Simulation summary

1. gaseous Zr(SiH3)(OMe)3, name: trimethoxo(silyl)zirconium: ωB97M-V without VV10//ωB97X-D3(BJ) electric dipole moment 4.23 D
2. gaseous SbCl3(NCMe), NCMe: acetonitrile: PBE0-D3(BJ) molecular dipole moment 3.76 D, HOMO energy level -8.25 eV, calculated ΔE_HOMO-LUMO 6.43 eV, E_ZPE 130.0 kJ/mol, standard absolute molar entropy, 298 K 463 J/(mol K), strongest IR band position (harmonic) 346 cm-1
3. gaseous GeCl(NH2)3, name: triaminochlorogermane: ωB97M-V without VV10//ωB97X-D3(BJ) electric dipole moment 0.45 D
4. pair of neutral Fe and Cd atoms in vacuum, lowest electronic state found, positive if the Cd end is positive: scalar-relativistic r2SCAN μ(R = 0.3 Å) 1.59 D, μ(R = 0.35 Å) 2.13 D, μ(R = 0.4 Å) 2.28 D, μ(R = 0.45 Å) 2.19 D, μ(R = 0.5 Å) 0.87 D, μ(R = 0.6 Å) -0.15 D